With DFT-r2SCAN, we obtain for a (001)-oriented surface of orthorhombic B₄Fe (7.5 Å slab) a work function of 5.26 eV. Calculations on Al₂FeRh (P4/mmm, #123) with DFT-r2SCAN yield a lattice parameter along the a axis of 2.905 Å, a cell parameter along the c axis of 5.838 Å, a crystal density of 7.167 g cm⁻³, a mean nearest-neighbour distance of 2.495 Å and a shortest interatomic distance d_min of 2.468 Å. Calculations on a Sb(Au) center in AuHf₂N (P6₃/mmc, #194) (site fraction 1/8) with DFT-PBEsol yield a mean density of states in a window of roughly ±0.4 eV centred on EF of 0.455 states/eV per atom. Calculations on the (001) surface of Ti2GeO6 (P42/mnm) (4.4 Å film) with DFT-r2SCAN yield an ionization potential (IP) of 5.27 eV. Calculations on Mg₂Pb₃Se₃Te₂ (Imm2, #44) with DFT-PBEsol (remark: doubtful) yield a mh* (harmonic average over directions) of 0.391 m_e. With DFT-r2SCAN, we obtain for a neutral Hf(Ta) center (site 3 of 3) in HfN₆Nb₂Ta₃ (P3m1, #156) (48-atom host supercell) a mean outward NN displacement Δr around the defect of 0.034 Å and a maximum host-atom displacement of 0.037 Å. Calculations on AlGa₅N₆ (C222, #21) with mTASK yield a calculated widest DOS gap near the Fermi level EF of 3.119 eV and a calculated energy gap between occupied and unoccupied states of 3.119 eV. Calculations on a Br(Te) center (site 1 of 3) in ordered Ag₂Se₀.₂₅Te₀.₇₅ (P1, #1) (site fraction 1/6) with DFT-HSE06 yield a calculated energy gap between occupied and unoccupied states of 0.000 eV. With MVS, we obtain for Te substituting for Br in C2NH8Br (P21/m) (1 in 4) a net spin magnetic moment per cell of 0.995 μ_B and a max. atomic spin moment ms of 0.469 μ_B. Calculations on Sn substituting for Nb in NbOBrI2 (C2) (25% Sn) with rev-vdW-DF2 yield a calculated widest DOS gap near the Fermi level EF of 0.707 eV and a calculated energy gap between occupied and unoccupied states of 0.000 eV. Calculations on O substituting for F in NiRhF6 (R-3) (16.7% O) with DFT-r2SCAN (remark: doubtful: the run may have ended in a false, metastable or unconverged electronic or spin state) yield a calculated widest DOS gap near the Fermi level EF of 0.658 eV and a calculated energy gap between occupied and unoccupied states of 0.650 eV. Calculations on a slab model of the (110) surface of GaNiTa (ca. 12 Å thick) with DFT-r2SCAN yield a mean density of states in a window of roughly ±0.2 eV centred on EF of 0.572 states/eV per atom. With DFT-r2SCAN, we obtain for a neutral N interstitial in Sr2MgZn4Si3 (P-4m2) (30-atom cell) a maximum host-atom displacement of 0.598 Å. Calculations on Sn substituting for In in Sr8MgIn2 (Immm) (1 in 6) with DFT-PBEsol yield a ΔE_sub of -0.65 eV. Calculations on Sb substituting for Al in Ti2AlC MAX phase (P63/mmc) (1 in 8) with DFT-r2SCAN yield a ΔE_sub of -0.50 eV. With DFT-PBEsol, we obtain for Mo2Pd3 (I4/mmm) a lowest Γ-point phonon frequency excluding acoustic modes (imaginary reported as negative) of 92.31 cm⁻¹. Calculations on Au₃Pt (Pmmm, #47) with EAM (force field) yield a volume per atom of 17.5 A^3/atom. With DFT-PBEsol, we obtain for the (11-20) surface of Ti2GaC (R3m) (9.1 Å film) a mean density of states in a window of roughly ±0.2 eV centred on EF of 0.724 states/eV per atom. Calculations on a (110)-oriented surface of Sc₂ZnZr (P4/mmm, #123) (4.5 Å slab) with optB88-vdW yield a mean density of states in a window of roughly ±0.2 eV centred on EF of 1.066 states/eV per atom. Calculations on GaIn₂N₃ (Imm2, #44) with DFT-r2SCAN yield a mh* (harmonic average over directions) of 0.129 m_e. With DFT-PBEsol, we obtain for Y7In2Se3 (C2/m) a volume per atom of 26.2 A^3/atom. Calculations on a (100)-oriented surface of Mg₅Sb (Cmmm, #65) (4.4 Å slab) with PBEsol+D3(BJ) yield a mean density of states in a window of roughly ±0.2 eV centred on EF of 0.550 states/eV per atom. Calculations on the (11-20) surface of beta-SrCN2 (R-3m) (5.9 Å film) with DFT-r2SCAN yield a conduction band minimum below the vacuum level of 1.20 eV. Calculations on AlGaMgSSe₂Te (P1, #1) with DFT-r2SCAN yield an average electron effective mass of 0.26 m_e.